DFT results

When cubic Pd3Al7 (Im-3m, No. 229) is calculated with r²SCAN (remark: metallic, and in good metals electrons carry most of the heat), the B/G ratio is 2.04, the longitudinal sound velocity is 6.21 km s⁻¹, the transverse speed of sound is 3.38 km s⁻¹, the average speed of sound is 3.77 km s⁻¹, the Debye temperature TD is 440 K and the minimum lattice thermal conductivity κ_min is 1.1 W/(m·K).
When tetragonal Sr6N2Te3 (I4/mmm, No. 139) is calculated with r2SCAN+rVV10, the B/G ratio is 1.85, the longitudinal sound velocity is 3.91 km s⁻¹, the transverse speed of sound is 2.19 km s⁻¹, the average speed of sound is 2.44 km s⁻¹, the Debye temperature TD is 232 K and the minimum lattice thermal conductivity κ_min is 0.47 W/(m·K).
When trigonal CoCu (P3m1, No. 156) is calculated with r²SCAN (remark: metallic, and in good metals electrons carry most of the heat), the B/G ratio is 2.46, the longitudinal sound velocity is 5.59 km s⁻¹, the transverse speed of sound is 2.87 km s⁻¹, the average speed of sound is 3.22 km s⁻¹, the Debye temperature TD is 429 K and the minimum lattice thermal conductivity κ_min is 1.3 W/(m·K).
When triclinic Cu6Zn2Ge (P-1, No. 2) is calculated with r²SCAN (remark: metallic, and in good metals electrons carry most of the heat), the B/G ratio is 4.12, the longitudinal sound velocity is 4.59 km s⁻¹, the transverse speed of sound is 1.97 km s⁻¹, the average speed of sound is 2.22 km s⁻¹, the Debye temperature TD is 286 K and the minimum lattice thermal conductivity κ_min is 0.89 W/(m·K).
When rhombohedral Ca3CrTa3N8 (R-3m, No. 166) is calculated with r²SCAN, the B/G ratio is 1.39, the longitudinal sound velocity is 7.02 km s⁻¹, the transverse speed of sound is 4.25 km s⁻¹, the average speed of sound is 4.70 km s⁻¹, the Debye temperature TD is 604 K and the minimum lattice thermal conductivity κ_min is 1.6 W/(m·K).
When cubic CoScTe (F-43m, No. 216) is calculated with r²SCAN, the B/G ratio is 1.63, the longitudinal sound velocity is 5.58 km s⁻¹, the transverse speed of sound is 3.24 km s⁻¹, the average speed of sound is 3.60 km s⁻¹, the Debye temperature TD is 407 K and the minimum lattice thermal conductivity κ_min is 0.97 W/(m·K).
When tetragonal BaAuZn2Ga (I4mm, No. 107) is calculated with r²SCAN (remark: metallic, and in good metals electrons carry most of the heat), the B/G ratio is 3.89, the longitudinal sound velocity is 3.17 km s⁻¹, the transverse speed of sound is 1.39 km s⁻¹, the average speed of sound is 1.56 km s⁻¹, the Debye temperature TD is 166 K and the minimum lattice thermal conductivity κ_min is 0.42 W/(m·K).
When tetragonal Ca2Cu4AlSi3 (P-4m2, No. 115) is calculated with r²SCAN (remark: metallic, and in good metals electrons carry most of the heat), the B/G ratio is 1.76, the longitudinal sound velocity is 6.12 km s⁻¹, the transverse speed of sound is 3.48 km s⁻¹, the average speed of sound is 3.87 km s⁻¹, the Debye temperature TD is 455 K and the minimum lattice thermal conductivity κ_min is 1.1 W/(m·K).
When orthorhombic Sc5Ir6Zn (Immm, No. 71) is calculated with r²SCAN (remark: metallic, and in good metals electrons carry most of the heat), the B/G ratio is 2.22, the longitudinal sound velocity is 4.86 km s⁻¹, the transverse speed of sound is 2.57 km s⁻¹, the average speed of sound is 2.88 km s⁻¹, the Debye temperature TD is 340 K and the minimum lattice thermal conductivity κ_min is 0.88 W/(m·K).
We ran r²SCAN on monoclinic Ca2PtSn3 (Cm, No. 8) (remark: metallic, and in good metals electrons carry most of the heat) and found that its B/G ratio is 2.50, its longitudinal sound velocity is 3.66 km s⁻¹, its transverse speed of sound is 1.87 km s⁻¹, its average speed of sound is 2.10 km s⁻¹, its Debye temperature TD is 213 K and its minimum lattice thermal conductivity κ_min is 0.48 W/(m·K).
When triclinic Ca3Mn2Ir2O12 (P1, No. 1) is calculated with r2SCAN+U (remark: metallic, and in good metals electrons carry most of the heat), the B/G ratio is 1.85, the longitudinal sound velocity is 6.19 km s⁻¹, the transverse speed of sound is 3.47 km s⁻¹, the average speed of sound is 3.86 km s⁻¹, the Debye temperature TD is 513 K and the minimum lattice thermal conductivity κ_min is 1.5 W/(m·K).
When triclinic C22H22Cl2S2 (P-1, No. 2) is calculated with r2SCAN+rVV10, the B/G ratio is 2.76, the longitudinal sound velocity is 3.56 km s⁻¹, the transverse speed of sound is 1.76 km s⁻¹, the average speed of sound is 1.98 km s⁻¹, the Debye temperature TD is 278 K and the minimum lattice thermal conductivity κ_min is 0.88 W/(m·K).